First-principles data

## 4-layer stack of H-MoTe2 in AbA CaC AbA BaB stacking, sites lettered from the bottom, anions in capitals
rev-vdW-DF2 results
remark: not checked against measurements
site-averaged electrostatic potential difference φ_2 − φ_1 (layers indexed bottom to top): 62.5 mV
site-averaged electrostatic potential difference φ_3 − φ_2 (layers indexed bottom to top): -53.0 mV
site-averaged electrostatic potential difference φ_4 − φ_3 (layers indexed bottom to top): -11.2 mV

## 5-layer WSe2 with AbA CaC AbA CaC AbA stacking, sites lettered from the bottom, anions in capitals
rev-vdW-DF2 with spin-orbit coupling results
remark: not checked against measurements
site-averaged electrostatic potential difference φ_2 − φ_1 (layers indexed bottom to top): 59.8 mV
site-averaged electrostatic potential difference φ_3 − φ_2 (layers indexed bottom to top): -49.1 mV
site-averaged electrostatic potential difference φ_4 − φ_3 (layers indexed bottom to top): 49.1 mV
site-averaged electrostatic potential difference φ_5 − φ_4 (layers indexed bottom to top): -59.8 mV

## a 5-layer stack of BN in Ab Bc Ab Ba Ab stacking, sites lettered from the bottom, anions in capitals
r²SCAN+rVV10 results
remark: not checked against measurements
site-averaged electrostatic potential difference φ_2 − φ_1 (layers indexed bottom to top): 139.0 mV
sheet density of electrons donated by layer 1 to layer 2 above: -3.29 ×10¹² cm⁻²
site-averaged electrostatic potential difference φ_3 − φ_2 (layers indexed bottom to top): -115.3 mV
sheet density of electrons donated by layer 2 to layer 3 above: 3.24 ×10¹² cm⁻²
site-averaged electrostatic potential difference φ_4 − φ_3 (layers indexed bottom to top): -2.9 mV
sheet density of electrons donated by layer 3 to layer 4 above: -0.01 ×10¹² cm⁻²

## 3-layer WS2 with AbA BcB CaC stacking, sites lettered from the bottom, anions in capitals
rev-vdW-DF2 with spin-orbit coupling results
remark: not checked against measurements
site-averaged electrostatic potential difference φ_2 − φ_1 (layers indexed bottom to top): -51.9 mV
site-averaged electrostatic potential difference φ_3 − φ_2 (layers indexed bottom to top): -68.4 mV

## a 5-layer stack of MoS2 in AbA CaC AcA CbC BcB stacking, sites lettered from the bottom, anions in capitals
rev-vdW-DF2 with spin-orbit coupling results
remark: not checked against measurements
site-averaged electrostatic potential difference φ_2 − φ_1 (layers indexed bottom to top): 69.8 mV
site-averaged electrostatic potential difference φ_3 − φ_2 (layers indexed bottom to top): 0.1 mV
site-averaged electrostatic potential difference φ_4 − φ_3 (layers indexed bottom to top): -61.9 mV
site-averaged electrostatic potential difference φ_5 − φ_4 (layers indexed bottom to top): -10.2 mV